- LiInTeSe [I212121]: r2SCAN+rVV10 occupied Te 5p band center relative to the valence band maximum -1.44 eV, Se 4p orbital occupancy per atom 4.8, occupied Se 4p band center relative to the valence band maximum -1.85 eV